Computed values

## Zn₂SnSe₄ (I4̄)
r2SCAN+SOC results
split-off energy Δ_so: 0.37 eV
valence-band spin splitting: 0.00 meV
spin splitting Δ_CB: 0.00 meV
spin-splitting coefficient α for conduction electrons: 0.09 eV Å

## BaPt₄Si₄ (I4/m)
r²SCAN results
average partial charge on barium by Bader partitioning: 1.38 e
average partial charge on platinum by Bader partitioning: -1.53 e
average partial charge on silicon by Bader partitioning: 1.18 e